According to PET-MAD-S 1.6+D3(BJ) (machine-learned potential), ordered GaTe₀.₂₅Se₀.₅S₀.₂₅ (space group No. 10) has a shear modulus (Hill average) of 18.92 GPa, a Young's modulus (Hill average) of 47.28 GPa and a Poisson's ratio (Hill average) of 0.249.
According to r2SCAN, the UCu₂Si₂(100) surface (space group No. 139) (5.8 Å thick) has a density of states within about 0.2 eV of the Fermi level of 0.662 states/eV per atom and a spin polarisation near the Fermi level of 35.69 %.
At the PBEsol level, a neutral Ac-on-Y antisite defect in Na₂AcYSe₄ (space group No. 10) (32-atom host supercell, chemical potentials taken from the elemental phases) shows a formation energy of 0.0 eV.
According to PBEsol, the Ti₅RhPd₄(101) surface (space group No. 123) (8.4 Å thick) has a surface energy of 2.4 J/m2.
According to PBEsol+DMFT, a neutral Sn vacancy in TaFe2Sn (space group Fm-3m) (32-atom cell) (remark: not the ground state) has a largest lasting moment of a d shell in the paramagnet of 1.308 μB and a largest instantaneous moment of a d shell of 2.146 μB.
According to r2SCAN, Bi substituting for Sn (next to 6 Ag and 6 Sn) in Pd₄Ag₅Sn₃ (space group No. 156) (on 1 of 12 sublattice sites) has a density of states within about 0.4 eV of the Fermi level of 0.330 states/eV per atom.
According to HSE03, the TiNiGe₂(100) surface (space group No. 129) (7.4 Å thick) has a calculated band gap of 0.0 eV.
According to HISS, B2 PdCu (space group Pm-3m) has a density of states within about 0.4 eV of the Fermi level of 0.199 states/eV per atom.